the gas-phase ion-pair formation e⁻ + Si(NEt2)(OMe)2 → Si(NEt2)(OMe)⁺ + OCH3⁻ + e⁻ was studied in ωB97M-V//ωB97X-D3(BJ) (remark: not checked against measurements), where its thermochemical onset at 0 K equals 9.02 eV.
Within ωB97M-V//ωB97X-D3(BJ), the gas-phase dissociative ionization e⁻ + InF3(NCMe) → InF3 + MeCN⁺ + 2 e⁻ (NCMe: acetonitrile) (remark: not checked against measurements) is found to have a thermochemical onset at 0 K of 12.99 eV.
the gas-phase ion-pair formation e⁻ + MoCp(CO)(NO) → Mo(CO)(NO)⁺ + Cp⁻ + e⁻ was studied in r²SCAN-D4//ωB97X-D3(BJ) (remark: not checked against measurements; the double hybrid and the other functionals disagree), where its thermochemical onset at 0 K equals 9.94 eV.
the gas-phase dissociative electron attachment e⁻ + MoOCl(OiPr) → MoCl(OiPr) + O⁻ was studied in PBE0-D3(BJ)//ωB97X-D3(BJ) (remark: not checked against measurements), where its thermochemical onset at 0 K equals 5.16 eV.
the process e⁻ + Ni(PF$_{3}$)$_{2}$ → Ni(PF$_{3}$)⁻ + PF$_{3}$ (DEA, gas phase) was studied in ωB97M-V//ωB97X-D3(BJ) (remark: not checked against measurements), where its thermochemical onset at 0 K equals 0.87 eV.
Within CCSD(T)//ωB97X-D3(BJ), the gas-phase dissociative electron attachment e⁻ + AlH2Me → AlHMe⁻ + H (remark: not checked against measurements) is found to have a thermochemical onset at 0 K of 2.62 eV.
the gas-phase dissociative electron attachment e⁻ + SbCl2(OMe) → SbCl2⁻ + OCH3 was studied in r²SCAN-D4//ωB97X-D3(BJ) (remark: not checked against measurements; a ground state's spin is unsure), where its thermochemical onset at 0 K equals 1.19 eV.
Within r²SCAN-D4//ωB97X-D3(BJ), gas-phase negative ion formation via e⁻ + CFBrI$_{2}$ → CFBrI + I⁻ (remark: not checked against measurements) is found to have a thermochemical onset at 0 K of -1.35 eV.
Within PBE0-D3(BJ)//ωB97X-D3(BJ), the gas-phase dissociative ionization e⁻ + Ru(C6H6)(cod) → Ru(C6H6)⁺ + cod + 2 e⁻ (cod: 1,5-cyclooctadiene) (remark: not checked against measurements) is found to have a thermochemical onset at 0 K of 9.89 eV.
the gas-phase dissociative electron attachment e⁻ + nacnac → CH3NC(CH3)CHC(CH3)NCH2⁻ + H (parent molecule: the neutral radical of the N,N'-dimethyl-2,4-pentanediiminato ligand) was studied in ωB97M-V//ωB97X-D3(BJ) (remark: not checked against measurements), where its thermochemical onset at 0 K equals 1.63 eV.
the electron-induced ion-pair dissociation of gaseous ScCl$_{3}$(NH$_{3}$) into NH$_{3}$⁺ and ScCl$_{3}$⁻ was studied in CCSD(T)//ωB97X-D3(BJ) (remark: not checked against measurements), where its thermochemical onset at 0 K equals 10.04 eV.
the gas-phase dissociative electron attachment e⁻ + Y(SiH3)Cl2 → Y(SiH3)Cl⁻ + Cl was studied in B2GP-PLYP-D3(BJ)//ωB97X-D3(BJ) (remark: not checked against measurements), where its thermochemical onset at 0 K equals 3.83 eV.
Within CCSD(T)//ωB97X-D3(BJ), the ionizing collision of an electron with a free IrI$_{2}$ molecule producing IrI + I⁺ + 2e (remark: not checked against measurements; includes a large, rough spin-orbit shift) is found to have a thermochemical onset at 0 K of 13.02 eV.
Within B2GP-PLYP-D3(BJ)//ωB97X-D3(BJ), the process e⁻ + BF(NH$_{2}$)$_{2}$ → BF(NH$_{2}$)⁻ + NH$_{2}$ (DEA, gas phase) (remark: not checked against measurements) is found to have a thermochemical onset at 0 K of 5.18 eV.
Within ωB97M-V//ωB97X-D3(BJ), the gas-phase dissociative ionization e⁻ + ScMe → Sc + CH3⁺ + 2 e⁻ (remark: not checked against measurements; spin-contaminated) is found to have a thermochemical onset at 0 K of 12.00 eV.
Within PBE0-D3(BJ)//ωB97X-D3(BJ), the gas-phase dissociative electron attachment e⁻ + SeO → Se + O⁻ (remark: not checked against measurements) is found to have a thermochemical onset at 0 K of 3.02 eV.
the gas-phase dissociative electron attachment e⁻ + OH → O⁻ + H was studied in ωB97M-V//ωB97X-D3(BJ) (remark: not checked against measurements), where its thermochemical onset at 0 K equals 2.92 eV.
the gas-phase ion-pair formation e⁻ + AlH2(nPr) → AlH(nPr)⁺ + H⁻ + e⁻ was studied in ωB97M-V//ωB97X-D3(BJ) (remark: not checked against measurements), where its thermochemical onset at 0 K equals 8.97 eV.
gas-phase negative ion formation via e⁻ + MoH$_{2}$Cl$_{2}$ → MoH$_{2}$Cl + Cl⁻ was studied in r²SCAN-D4//ωB97X-D3(BJ) (remark: not checked against measurements), where its thermochemical onset at 0 K equals 0.53 eV.
the gas-phase dissociative ionization e⁻ + Ti(NH2)(NMe2)2 → Ti(NMe2)2 + NH2⁺ + 2 e⁻ was studied in PBE0-D3(BJ)//ωB97X-D3(BJ) (remark: not checked against measurements), where its thermochemical onset at 0 K equals 15.08 eV.
the reaction TaS$_{2}$(g) + e⁻ → TaS⁺(g) + S(g) + 2e⁻ was studied in CCSD(T)//ωB97X-D3(BJ) (remark: not checked against measurements; a ground state's spin is unsure), where its thermochemical onset at 0 K equals 12.72 eV.
Within ωB97M-V//ωB97X-D3(BJ), the gas-phase dissociative electron attachment e⁻ + n-C3F7 → C3F6⁻ + F (parent molecule: heptafluoropropyl radical) (remark: not checked against measurements) is found to have a thermochemical onset at 0 K of 2.22 eV.
the CoH⁻ + O dissociation channel of electron attachment to an isolated Co(O)H molecule was studied in PBE0-D3(BJ)//ωB97X-D3(BJ) (remark: not checked against measurements; a ground state's spin is unsure), where its thermochemical onset at 0 K equals 3.23 eV.
the gas-phase dissociative electron attachment e⁻ + InMe(OH2) → InMe⁻ + H2O was studied in B2GP-PLYP-D3(BJ)//ωB97X-D3(BJ) (remark: not checked against measurements), where its thermochemical onset at 0 K equals 0.12 eV.
Within PBE0-D3(BJ)//ωB97X-D3(BJ), the gas-phase dissociative electron attachment e⁻ + WOCl4(PMe3) → WCl4(PMe3)⁻ + O (remark: not checked against measurements) is found to have a thermochemical onset at 0 K of 3.36 eV.
Within CCSD(T)//ωB97X-D3(BJ), the F⁻ + CoH$_{2}$⁺ (rearranged) ion-pair channel of gas-phase CoH$_{2}$F under electron impact (remark: not checked against measurements; some of this molecule's thresholds have a large triples correction; a ground state's spin is unsure; a species has a lower, rearranged form) is found to have a thermochemical onset at 0 K of 7.72 eV.
Within r²SCAN-D4//ωB97X-D3(BJ), the gas-phase dissociative electron attachment e⁻ + RhMe3 → RhMe2 + CH3⁻ (remark: not checked against measurements) is found to have a thermochemical onset at 0 K of 2.58 eV.
the gas-phase ion-pair formation e⁻ + HfEtCl3 → HfCl3⁻ + C2H5⁺ + e⁻ was studied in r²SCAN-D4//ωB97X-D3(BJ) (remark: not checked against measurements), where its thermochemical onset at 0 K equals 10.16 eV.
Within r²SCAN-D4//ωB97X-D3(BJ), the gas-phase dissociative ionization e⁻ + MoCl3(NEtMe) → MoCl2(NEtMe) + Cl⁺ + 2 e⁻ (remark: not checked against measurements) is found to have a thermochemical onset at 0 K of 16.65 eV.
the gas-phase ion-pair formation e⁻ + InHI2 → InHI⁺ + I⁻ + e⁻ was studied in CCSD(T)//ωB97X-D3(BJ) (remark: not checked against measurements), where its thermochemical onset at 0 K equals 6.88 eV.
Within CCSD(T)//ωB97X-D3(BJ), the gas-phase dissociative electron attachment e⁻ + CH3CF2 → CH2=CF2 + H⁻ (parent molecule: 1,1-difluoroethyl radical) (remark: not checked against measurements) is found to have a thermochemical onset at 0 K of 0.94 eV.
Within B2GP-PLYP-D3(BJ)//ωB97X-D3(BJ), the electron-induced ion-pair dissociation of gaseous CF$_{3}$CH$_{2}$CHF$_{2}$ into CHF$_{2}$⁺ and CF$_{3}$CH$_{2}$⁻ (parent molecule: 1,1,1,3,3-pentafluoropropane) (remark: not checked against measurements) is found to have a thermochemical onset at 0 K of 11.26 eV.